Computed values

According to a fit to the RPA's screening (on r²SCAN's bands), Ag3BiF6 in #14 has a range-separation parameter of the model dielectric function of 1.36 Å⁻¹.
According to r²SCAN+rVV10, CaPt4O5 in #87 has a mean atomic volume of 14.0 A^3/atom.
At the r2SCAN meta-GGA level, CaGdO2 in R-3m shows a mean atomic volume of 14.1 A^3/atom.
At the r2SCAN meta-GGA level, Ni15Zn12Al2As2 in #12 shows a magnetization M of 0.00 Bohr magnetons per atom.
According to r²SCAN+rVV10, BaSe2 in #15 has a density of 4.96 g/cm3, an energy above the lowest-energy combination of other phases of 11 meV atom⁻¹ and a cohesive energy of 4.18 eV/atom. Measurements on it find a density of 4.94 g/cm³ (ThC2 type, X-ray diffraction).
At the r2SCAN meta-GGA level, Mg2Ti3N2 in #166 shows a shear modulus of 81 GPa and a Young's modulus of 195 GPa.
At the band alignment in G0W0 (on r²SCAN's bands) level, SrPr2Sc2O7 (100) in #36 (against: Si) (remark: from the mean of two faces 0.5 eV apart; about 0.4 eV less on a face of like energy; 4f levels left out) shows a G0W0 ionization potential of 6.02 eV, a G0W0 electron affinity of -0.36 eV, a hole barrier height from Si (G0W0, most stable facet) of 0.09 eV and a quasiparticle barrier height min(Φe, Φh) from Si at the G_0W_0 level of 0.09 eV.
According to r2SCAN meta-GGA, Cu2SiO3 in #147 has a heat of formation of -1.62 eV/atom.
At the r2SCAN meta-GGA level, NaGdAg6V8O8F32 in #1 (remark: the magnetic order is undecided) shows a magnetization M of 0.16 Bohr magnetons per atom.
At the r2SCAN meta-GGA level, ScHfFe3Al in #186 shows an average vacancy-set energy of 2.74 eV.
According to BEEF-vdW, on RPBE's structures, NiPdSi (210) in #62 (slab: large) has an E_ads(C) from BEEF-vdW of 3.17 eV, an E_ads(O) from BEEF-vdW of -0.05 eV and a ΔE_C* − ΔE_O* from BEEF-vdW of 3.22 eV.
At the r2SCAN meta-GGA level, the (210) surface of Fe2VAl in Fm-3m (no spin) shows a surface energy of 3.64 J/m².
At the HSE06 hybrid DFT level, orthorhombic Sc2W3O12 shows a heat of formation of -2.67 eV/atom. Experiment gives it a formation enthalpy of -4657 kJ/mol.
According to r2SCAN meta-GGA, HgTa2O6 in Pbcn has a calculated energy gap of 3.45 eV.
According to r2SCAN meta-GGA, ZrSn2 in #140 has a magnetization M of 0.00 Bohr magnetons per atom.
According to r2SCAN meta-GGA, La6TaN8 in #225 has a shear modulus of 58 GPa and a Young's modulus of 151 GPa.
According to r²SCAN+U, Co2Mn4O11 in #2 has a largest site-resolved magnetic moment of 2.54 μB, a Js of 0.00 T and an energy advantage of parallel spin alignment over the best alternative arrangement of -22 meV per magnetic atom.
According to a learned potential (on structures that it relaxed and DFT didn't), orthorhombic-I HfO2 in #61 (ion: O, by: vacancy, directions: 3) has an O vacancy migration barrier for 3D diffusion (machine-learning potential) of 0.65 eV.
At the r²SCAN+rVV10 level, the (02-21) surface of Zr2Be17 in R-3m shows a surface energy of 3.00 J/m².
According to HSE06 hybrid DFT, PbBiCu3O4 in #13 has a mean atomic volume of 16.8 A^3/atom.
At the r²SCAN+rVV10 level, Sc4Ge7Cl in #63 shows a mean specific surface energy of the Wulff polyhedron of 0.77 J/m², a percentage of total facet area from the dominant form in the equilibrium morphology of 55 %, a flatness of the crystal's equilibrium form of 2.7, an elongation of the equilibrium crystal shape of 1.08, a degree of sphericity of the equilibrium crystal habit of 0.78 and a formation energy at a particle size of 5 nm of -0.670 eV/atom.
According to HSE06 hybrid DFT, Y3Ta7O22 in P312 has a mean atomic volume of 13.1 A^3/atom.
At the r2SCAN meta-GGA level, GdHf6NbO16 in #1 (remark: the magnetic order is undecided) shows a largest site-resolved magnetic moment of 6.83 μB, a Js of 0.29 T and an energy advantage of parallel spin alignment over the best alternative arrangement of 0.0 meV per magnetic atom.
At the r2SCAN meta-GGA level, Y3Cu2Al9 (100) in #71 shows a work function φ of 4.00 eV.